Computed values

## BaIn9Ir2 (P6/mmm, hexagonal), r2SCAN structure
HSE06 results
product of bulk resistivity and electron mean free path for current along a, with constant mean free path: 51.6 ×10⁻¹⁶ Ω m²
(ρ₀λ)_c, constant mean free path: 32.2 ×10⁻¹⁶ Ω m²
ρλ product (constant mean free path, from the direction-averaged conductivity): 43.0 ×10⁻¹⁶ Ω m²

## Al3Ru2 (I4/mmm, tetragonal)
TASK results
remark: not checked against measurements
product of bulk resistivity and electron mean free path for current along a, with constant mean free path: 13.7 ×10⁻¹⁶ Ω m²
(ρ₀λ)_c, constant mean free path: 34.8 ×10⁻¹⁶ Ω m²
ρλ averaged over directions at constant λ: 17.1 ×10⁻¹⁶ Ω m²